Calculated properties

Q: What does vdW-DF-cx give for the Ag$_{Au}$ defect in AsAuC$_2$Ti$_4$ (P-6m2, #187) (1 in every 4 substituted)?
A: The density of states N(E) averaged over approximately E$_F$ ± 0.4 eV is 0.657 states/eV per atom.

Task: estimate the DFT-PBEsol result for the Zr$_{Nb}$ defect in Nb$_2$SnTi (P4$_2$/mmc, #131) (1 in every 16 substituted).
Answer: density of states N(E) averaged over approximately E$_F$ ± 0.4 eV 1.242 states/eV per atom

Task: estimate the DFT (LDA) result for Al$_2$CuO$_4$ (I4$_1$/amd, #141).
Answer: density of states N(E) averaged over approximately E$_F$ ± 0.4 eV 0.719 states/eV per atom and maximum atom-resolved spin moment 0.000 μ_B

Q: What does DFT-HSE06 give for a neutral C interstitial in Ti6AuAs2 (P31m) (27-atom cell)?
A: The density of states N(E) averaged over approximately E$_F$ ± 0.4 eV is 0.440 states/eV per atom.

Q: What does DFT-HSE06 give for AgCu$_4$Ge$_3$La$_2$ (P-4m2, #115)?
A: The density of states N(E) averaged over approximately E$_F$ ± 0.4 eV is 0.301 states/eV per atom.

Q: What does DFT-r2SCAN give for the Va$_{Mo}^{0}$ defect in HfMoZnZr (F-43m, #216) (cell size N$_{atoms}$ = 32)?
A: The density of states N(E) averaged over approximately E$_F$ ± 0.4 eV is 0.766 states/eV per atom.

Task: estimate the DFT-PBEsol result for the Sn$_{Bi}$ defect in A15 BiNb$_3$ (1 in every 8 substituted).
Answer: density of states N(E) averaged over approximately E$_F$ ± 0.4 eV 0.821 states/eV per atom

Task: estimate the DFT (LDA) result for the Va$_{Sn}^{0}$ defect in Ni$_2$SnZr$_2$ (P4$_2$/mnm, #136) (cell size N$_{atoms}$ = 40).
Answer: density of states N(E) averaged over approximately E$_F$ ± 0.4 eV 0.669 states/eV per atom

Task: estimate the DFT-PBEsol result for the Ca$_{i}^{0}$ defect in Ag$_2$CaHfSb$_4$ (P4mm, #99) (cell size N$_{atoms}$ = 32).
Answer: density of states N(E) averaged over approximately E$_F$ ± 0.4 eV 0.312 states/eV per atom

Q: What does r2SCAN-L give for the Pb$_{Ag}$ defect in Ag$_3$AuPt$_2$ (P-3m1, #164) (1 in every 18 substituted)?
A: The density of states N(E) averaged over approximately E$_F$ ± 0.4 eV is 0.409 states/eV per atom.

Task: estimate the HISS result for Si$_4$Y$_3$Zn$_2$ (C2/m, #12).
Answer: density of states N(E) averaged over approximately E$_F$ ± 0.4 eV 0.234 states/eV per atom

Task: estimate the DFT-PBEsol result for La substituting for Sr in SrPt2Si (P3212) (1 in 9).
Answer: density of states N(E) averaged over approximately E$_F$ ± 0.4 eV 0.399 states/eV per atom

Task: estimate the DFT (LDA) result for AgIn (Pmma, #51).
Answer: density of states N(E) averaged over approximately E$_F$ ± 0.4 eV 0.273 states/eV per atom and mixing energy relative to Ag and In in the P63/mmc structure -21.81 meV per atom

Q: What does AM05 give for AlB2-type MgB2 (P6/mmm)?
A: The density of states N(E) averaged over approximately E$_F$ ± 0.4 eV is 0.230 states/eV per atom.

Task: estimate the DFT-PBEsol result for the Ni$_{Co}^{0}$ defect (next to 5 Co, 3 Ge, 3 Ni and 2 Si) in Co$_3$GeNiSi (Pmn2$_1$, #31) (cell size N$_{atoms}$ = 24).
Answer: density of states N(E) averaged over approximately E$_F$ ± 0.4 eV 0.849 states/eV per atom, near-E$_F$ spin polarization -23.36 %, M$_{tot}$ per cell 5.833 μ_B and maximum atom-resolved spin moment 0.642 μ_B

Task: estimate the DFT-PBEsol result for the In$_{Sn}$ defect (next to 3 Pd and 3 Rh) in La$_2$PdRh$_3$Sn$_2$ (P3m1, #156) (1 in every 8 substituted).
Answer: density of states N(E) averaged over approximately E$_F$ ± 0.4 eV 0.604 states/eV per atom

Task: estimate the r2SCAN+rVV10 result for Pb substituting for Ga in AuGa (Pnma) (1 in 16).
Answer: density of states N(E) averaged over approximately E$_F$ ± 0.4 eV 0.271 states/eV per atom

Q: What does DFT-PBEsol give for Al$_2$NbV (P4/mmm, #123)?
A: The density of states N(E) averaged over approximately E$_F$ ± 0.4 eV is 0.670 states/eV per atom.

Task: estimate the rev-vdW-DF2 result for Mo$_2$NbS$_{10}$Ta$_2$ (P1, #1).
Answer: density of states N(E) averaged over approximately E$_F$ ± 0.4 eV 0.425 states/eV per atom

Task: estimate the SG4 result for AuSn$_3$Ta$_{12}$ (Fm-3, #202).
Answer: density of states N(E) averaged over approximately E$_F$ ± 0.4 eV 1.052 states/eV per atom and mixing enthalpy with respect to Pm-3n Ta$_3$Sn and Pm-3n Ta$_3$Au 20.21 meV per atom

Task: estimate the DFT-PBEsol result for Ba$_2$F$_2$IrRhSb$_2$ (P-4m2, #115).
Answer: density of states N(E) averaged over approximately E$_F$ ± 0.4 eV 0.505 states/eV per atom and mixing enthalpy with respect to P4/nmm BaRhSbF and P4/nmm BaIrSbF -0.222 meV per atom

Q: What does vdW-DF-cx give for GaRuSr$_2$ (R3m, #160)?
A: The density of states N(E) averaged over approximately E$_F$ ± 0.4 eV is 0.695 states/eV per atom.

Q: What does DFT-r2SCAN give for the Va$_{Cr}^{0}$ defect in AlC$_4$CrTa$_6$ (P-6m2, #187) (cell size N$_{atoms}$ = 48)?
A: The density of states N(E) averaged over approximately E$_F$ ± 0.4 eV is 0.312 states/eV per atom, the near-E$_F$ spin polarization is 20.78 %, the M$_{tot}$ per cell is 6.701 μ_B and the maximum atom-resolved spin moment is 2.799 μ_B.

Task: estimate the DFT-r2SCAN result for Cl$_6$MoNa (R-3, #148).
Answer: density of states N(E) averaged over approximately E$_F$ ± 0.4 eV 0.412 states/eV per atom, near-E$_F$ spin polarization 98.97 % and maximum atom-resolved spin moment 0.950 μ_B